First-principles data

Formula, Symmetry, Case, Functional, Result, observed
TiGeO3, "R-3, No. 148", -, rev-vdW-DF2, net magnetic moment μ 0.00 Bohr magnetons per atom, -
BiMnS2Br, C2/m, -, r2SCAN+rVV10, net magnetic moment μ 0.00 Bohr magnetons per atom, -
c-boron arsenide, -, "temperature: 300, mass of: B, mass: 69.7", "Boltzmann equation in r2SCAN, with B's mass set to 69.7", "off-diagonal share of the phonon thermal conductivity at room temperature from r2SCAN Boltzmann transport with one atomic species assigned a different mass 0.0 %; Γ_4ph/Γ_total of heat-carrying phonons at room temperature (r2SCAN, BTE, mass of one element changed) 3 %; mean free path Λ_50 at which the normalized cumulative κ_lat reaches 0.5 (r²SCAN BTE, one element's mass modified, T = 300 K) 113.5 nm; κ_ph,a (300 K, r2SCAN BTE, modified mass for one atomic species) 110.47 W/mK; b-direction κ_ph at room temperature from the Peierls–Boltzmann equation at the r²SCAN level, with one element assigned a different atomic mass 110.47 W/mK; c-axis lattice thermal conductivity at room temperature from the Boltzmann transport equation in r2SCAN with the atomic mass of one element altered 110.47 W/mK", -
sodium aluminate (NaAlO2), "Fd-3m, No. 227", "gap: own, wavelength: 800, thickness: 500", DFT-r2SCAN, calculated optical absorption edge minus bandgap 1.44 eV; calculated Kane energy at the minimum direct band gap 0.00 eV; polarization anisotropy of the absorption onset 0.00 eV; absorption coefficient at 800 nm 0.00 per μm; photovoltaic efficiency limit for an absorber thickness of 500 nm 1.7 %; n(800 nm) 1.60, NaAlO2 (Pna21): refractive index = 1.566 (at 589 nm)
PdPtCd2, P4/mmm, -, DFT-r2SCAN, theoretical density 12.89 g/cm^3; ΔE vs. competing phases 3 meV atom⁻¹; E_coh per atom 3.41 eV atom⁻¹; DOS at the Fermi level 0.23 per eV per atom, -
Aurivillius-phase SrBi2Ta2O9, Cmc21, -, DFT-r2SCAN, E_f -2.60 eV atom⁻¹, -
Al5GeSb4, "I-4, No. 82", -, r2SCAN+rVV10, net magnetic moment μ 0.00 Bohr magnetons per atom, -
NaCl-type dysprosium monosulfide, -, -, DFT-r2SCAN, bulk modulus B_0 106 GPa, -